First-principles data

At the PBEsol level, Cs5Sr2As3 [I4/mmm, No. 139] (remark: doubtful: it includes the strain energy of another functional's geometry) shows an enthalpy of formation of -0.71 eV atom⁻¹.
According to LAK, RuAg [Cmmm, No. 65] has a density of states within about 0.2 eV of the Fermi energy of 0.587 states/eV per atom, a mean carrier speed at the Fermi energy of 6.846 10⁵ m/s, a spin polarisation in the vicinity of the Fermi level of -21.84 % and a highest spin magnetic moment among all atomic sites of 1.505 Bohr magnetons.
According to GW (G0W0@PBE), SnGeSSe3 [P3m1, No. 156] (under biaxial strain of -0.8% in the (0001) plane) has a calculated minimum direct band gap of 1.075 eV.
According to r2SCAN, Co4B3 [C2/c, No. 15] has a density of states within about 0.4 eV of the Fermi energy of 0.741 states/eV per atom, a spin polarisation in the vicinity of the Fermi level of -52.60 % and a highest spin magnetic moment among all atomic sites of 1.155 Bohr magnetons.